Simulation summary

Y2Cu3AlGe4 (P-4m2) by r2SCAN → formation enthalpy -0.49 eV atom⁻¹